First-principles data

At the rev-vdW-DF2 level, adsorbed N₂H₄ on Rh(111) with preadsorbed CH₂CHCH₂ at 3.0 per nm² (surface cell area 1.01 nm²) shows a nearest surface Rh distance from adsorbate N of 2.12 Å, a N–H bond length in the adsorbate of 1.03 Å and a d(N–N) in the adsorbate of 1.46 Å.